WTiSi2 (Pmc21); PET-OMat-S (machine-learned potential); shear modulus (VRH average) 91.30 GPa; modulus of elasticity (Hill average) 235.7 GPa